DFT results

Measurements on SiO2 (quartz, P3121) find a refractive index of 1.5496 (single crystal, at 486.1 nm, in the basal plane, 298 K, relative to air) and a refractive index of 1.55 (at 550 nm, along c, 300 K). Within DFT-r2SCAN, tetragonal SiO2 (I-42d) is found to have an ordinary refractive index of 1.465 and a n (E ∥ c) of 1.468.